rhombohedral TiSnPb2O6 in R3m, rhombohedral by DFT (r2SCAN) -> electron effective mass 0.98 m_e
polar orthorhombic ZrO2, +2% equibiaxial strain in (001) by DFT (PBEsol) (remark: doubtful) -> electron effective mass 2.16 m_e
In4Se3S in P3m1 by r2SCAN+D3(BJ) -> electron effective mass 0.15 m_e
monoclinic ordered Mg0.375Zn0.625O in Cm, monoclinic, -0.75% equibiaxial strain in (100) by DFT (LDA) -> electron effective mass 0.22 m_e
trigonal ordered Hg0.5Mg0.5S in P3m1, trigonal by DFT (LDA) -> electron effective mass 0.11 m_e
monoclinic InYN2 in C2/m, monoclinic by DFT (LDA) -> electron effective mass 0.08 m_e
Bi2Te3, sheet by DFT (PBE) -> electron effective mass 0.11 m_e
rhombohedral AlGa5N6 in R3, rhombohedral, (0001) in-plane biaxial strain of -2.4%, no out-of-plane cell relaxation by DFT (PBEsol) -> electron effective mass 0.22 m_e